Calculated properties

## aqueous equilibrium [Mn(H2O)6]³⁺ + C2H4O7P2⁴⁻ ⇌ [Mn(C2H5O7P2)(OH)(H2O)3]⁻ + 2 H2O, ligand, in any protonation state: 1-hydroxyethane-1,1-diphosphonate
PBE0-D3(BJ)/SMD//B3LYP-D4 with no outer waters results
remark: the same calculation in ωB97M-V/SMD missed its lab check; the method's mean absolute error on like measurements is 10.0 log units
log10 of the binding constant at 25 °C: 62.3

## reaction [Pb(H2O)6]²⁺ + C10H12N2O8⁴⁻ = [Pb(C10H12N2O8)]²⁻ + 6 H2O in water, ligand, in any protonation state: ethylenediaminetetraacetate
PBE0-D3(BJ)/SMD//B3LYP-D4 with 12 explicit outer waters results
remark: the same calculation in ωB97M-V/SMD missed its lab check; the method's mean absolute error on like measurements is 3.3 log units
log10 of the binding constant at 25 °C: 30.2

## substitution of H2O in [Mn(H2O)6]²⁺ by Br⁻ to give [MnBr(H2O)5]⁺ in water
LC-ωPBE-D3(BJ)/SMD//B3LYP-D4 with no outer waters results
remark: the same calculation in ωB97M-V/SMD missed its lab check; the method's mean absolute error on like measurements is 10.4 log units
log10 of the binding constant at 25 °C: 7.1

## [Y(H2O)8]^3+ + C2H6O7P2^2- = [Y(C2H6O7P2)(H2O)6]^+ + 2 H2O (aqueous), ligand, in any protonation state: 1-hydroxyethane-1,1-diphosphonate
ωB97M-V/SMD//B3LYP-D4 with 12 explicit outer waters results
remark: this method missed its lab check; the method's mean absolute error on like measurements is 2.5 log units
log10 of the binding constant at 25 °C: 8.2
standard Gibbs energy of reaction at 25 °C: -46.7 kJ/mol

## the aqueous equilibrium [La(H3SiO4)(H2O)7]²⁺ + H3SiO4⁻ ⇌ [La(H3SiO4)2(H2O)6]⁺ + H2O, ligand, in any protonation state: silicate
PBE0-D3(BJ)/SMD//B3LYP-D4 with no outer waters results
remark: the same calculation in ωB97M-V/SMD missed its lab check; the method's mean absolute error on like measurements is 10.0 log units
log10 of the binding constant at 25 °C: 8.7

## reaction [Zn(H2O)6]²⁺ + C7H3NO4²⁻ ⇌ [Zn(C7H3NO4)(H2O)3] + 3 H2O in aqueous solution, ligand, in any protonation state: dipicolinate
PBE0-D3(BJ)/SMD//B3LYP-D4 with 12 explicit outer waters results
remark: the same calculation in ωB97M-V/SMD missed its lab check; the method's mean absolute error on like measurements is 3.3 log units; a structure keeps a stray imaginary mode
log10 of the binding constant at 25 °C: 13.6

## the aqueous equilibrium [Bi(H3SiO4)(H2O)7]²⁺ + H3SiO4⁻ ⇌ [Bi(H3SiO4)2(H2O)3]⁺ + 4 H2O, ligand, in any protonation state: silicate
ωB97M-V/C-PCM//B3LYP-D4 with no outer waters results
remark: the same calculation in ωB97M-V/SMD missed its lab check
log10 of the binding constant at 25 °C: 20.8

## [Ce(H2O)8]³⁺ + C3H6NO2⁻ ⇌ [Ce(C3H6NO2)(H2O)7]²⁺ + H2O in water, ligand, in any protonation state: L-alaninate
LC-ωPBE-D3(BJ)/SMD//B3LYP-D4 with no outer waters results
remark: the same calculation in ωB97M-V/SMD missed its lab check; the method's mean absolute error on like measurements is 10.4 log units
log10 of the binding constant at 25 °C: 10.2